Calculated properties

Within a mean-field microkinetic model on rev-vdW-DF2 (worse than guessing on published processes), thermal ALD of CuAl2 on Al-terminated θ-CuAl2(001) from [Cu(iPr-amd)]2, then Al(CH3)2Cl, then H2 (doses: 10 Pa for 2 s then 100 Pa for 10 s then 100 Pa for 10 s, with 5 s purges, iPr-amd: N,N'-diisopropylacetamidinate) (remark: this model missed its lab check; the precursor already loosens a ligand as it lands; the model has no sink for the precursor's carbon, so any that stays limits growth; saturation is unsure, as dense layers rebuild the surface; no growth of CuAl2, with solid C favoured; that may be false, as this functional puts deposition too far uphill) is found to have a net Al growth per cycle at 200 °C of 0.00 atoms/nm² and a net Cu growth per cycle at 200 °C of 0.00 atoms/nm². thermal ALD of RhAl on Al/Rh-terminated RhAl(110) from [RhCl(CO)2]2, then Al(C2H5)3 (doses: 10 Pa for 2 s then 100 Pa for 10 s, with 5 s purges) was studied in a mean-field microkinetic model on optB88-vdW//rev-vdW-DF2 (worse than guessing on published processes) (remark: this model missed its lab check; growth from the precursor alone may be false; the model has no sink for the precursor's carbon, so any that stays limits growth; self-limited growth, with solid C favoured), where its net Al growth per cycle at 100 °C equals 2.7 atoms/nm², its net Rh growth per cycle at 100 °C equals 2.7 atoms/nm², its net Al growth per cycle at 300 °C equals 20 atoms/nm² and its net Rh growth per cycle at 300 °C equals 20 atoms/nm². thermally activated (plasma-free) ALD of Al3Ti on Al3Ti(110) with Al termination, exposures in the order TiI4, Al(CH3)2Cl, H2 (doses: 10 Pa for 2 s then 100 Pa for 10 s then 100 Pa for 10 s, with 5 s purges) was studied in a mean-field microkinetic model on optB88-vdW//rev-vdW-DF2 (worse than guessing on published processes) (remark: this model missed its lab check; saturation is unsure, as dense layers rebuild the surface; no growth of Al3Ti, with solid TiC favoured; that may be false, as this functional puts deposition too far uphill; the outcome rests on a by-product's vapour pressure, which is very unsure), where its net Al growth per cycle at 200 °C equals -0.030 atoms/nm² and its net Ti growth per cycle at 200 °C equals -0.0095 atoms/nm². thermal ALD of CoAl on Al/Co-terminated CoAl(110) from CoCp2, then Al(N(CH3)2)3, then H2 (doses: 10 Pa for 2 s then 100 Pa for 10 s then 100 Pa for 10 s, with 5 s purges) was studied in a mean-field microkinetic model on rev-vdW-DF2 (worse than guessing on published processes) (remark: this model missed its lab check; the model has no sink for the precursor's carbon, so any that stays limits growth; no growth of CoAl, with solid AlN favoured; that may be false, as this functional puts deposition too far uphill), where its net Al growth per cycle at 100 °C equals 0.00 atoms/nm², its net Co growth per cycle at 100 °C equals 0.00 atoms/nm², its net Al growth per cycle at 200 °C equals 0.00 atoms/nm² and its net Co growth per cycle at 200 °C equals 0.00 atoms/nm².